{"compound": "trigonal ZrBe2H2", "space_group": "P-3m1, no. 164", "method": "GGA-PBE", "shear modulus [GPa]": 117, "modulus of elasticity [GPa]": 271}